Crystal & Case & Method & Remark & Hafnium 4f7/2 core-electron binding energy shift (ΔCEBE) from the same level in the substrate [eV] & Hf 4f7/2 initial-state shift vs. the substrate line [eV] & Final-state term of ΔE_B(Hf 4f7/2) relative to the substrate peak [eV] \\
\hline
(001) facet of monoclinic-phase HfO2, fluorinated to 7.6 bridging F per nm² & surface Hf atom (bonded to 4 O and 2 F, and to O of the adsorbate; 1.0 Å below the adsorbate-free surface's top heavy atom) beside intact adsorbed HCOOH, θ = 0.95 nm⁻² & r2SCAN ΔSCF on r2SCAN+rVV10 geometries & its lab check passed, but had no case like this; one of several forms of this termination; the surface is metastable, as it has a lower form; less sure for a transition metal in a compound & 0.34 & 0.04 & 0.30 \\